DFT results

At the ωB97M-V with measured sublimation enthalpies level, the reaction 3 WOF4(g) + 3 CO(g) → W(s) + 2 WF6(g) + 3 CO2(g) (remark: this method missed its lab check) shows a reaction enthalpy at 298 K of -1.17 eV.
According to ωB97M(2) with measured sublimation enthalpies, the overall reaction Ni(CO)4(g) + 4 N2O(g) → Ni(s) + 4 CO2(g) + 4 N2(g) (remark: the same calculation in ωB97M-V missed its lab check) has a reaction enthalpy at 298 K of -11.15 eV.
According to ωB97M(2) with measured sublimation enthalpies, the reaction 3 Zn(C2H5)2(g) + MoOCl3(g) → Mo(s) + 3 Zn(C2H5)Cl(g) + 5/2 C2H4(g) + CO(g) + 5/2 H2(g) (remark: the same calculation in ωB97M-V missed its lab check) has a reaction enthalpy at 298 K of 0.12 eV.
At the ωB97M(2) with measured sublimation enthalpies and rev-vdW-DF2's formation energy of the solid level, the reaction TiF4(g) + Si2Cl6(g) + 5 H2(g) → TiSi2(s) + 6 HCl(g) + 4 HF(g) (remark: the same calculation in ωB97M-V missed its lab check) shows a reaction enthalpy at 298 K of 7.62 eV.